[PET-OMat-S (machine-learned potential)] Sc3CoRh2Pt6 [C2/m], -3.6% biaxial strain in the (001) plane: energy relative to the unstrained cell = 54.76 meV/atom, mean in-plane stress, positive in tension = -17.25 GPa
[r2SCAN meta-GGA] Ga2Al5P7 [R3m], -1% uniaxial strain along [11-20] (remark: doubtful): mean electron mass = 0.35 m_e
[DFT (PBEsol)] Fe2Pt7 [P-31m], +0.5% uniaxial strain along [0001]: density of states within about 0.2 eV of the Fermi level = 0.938 states/eV per atom, spin polarisation near the Fermi level = -23.39 %, largest spin moment on one atom = 3.092 μB, magnetocrystalline anisotropy (positive for an easy axis) = -0.490 meV/atom, magnetocrystalline anisotropy per volume (positive for an easy axis) = -5.433 MJ/m³, orbital moment of the most magnetic element = 0.079 μB
[PET-OMat-S+D3(BJ) (machine-learned potential)] 87R-SiC, +2.4% biaxial strain in the (11-20) plane, other dimensions held: energy relative to the unstrained cell = 20.30 meV/atom, mean in-plane stress, positive in tension = 12.54 GPa